Computed values

Within HSE, anatase hafnium oxide is found to have a theoretical smallest direct gap of 6.392 eV. Measurements on HfO2 (phase not stated) find a smallest direct gap of 5.9 eV.
Within GGA-PBE, LiBr (Fm-3m) (on the lattice of LiCl) is found to have a mean electron effective mass of 0.33 electron masses.
Within LDA, ZnCaO2 (C2/m) (remark: doubtful) is found to have a hole mass (harmonic mean over directions) of 1.080 m_e.
CdPbTe2 (P3m1) was studied in GGA-PBEsol (remark: doubtful), where its hole mass (harmonic mean over directions) equals 0.438 m_e.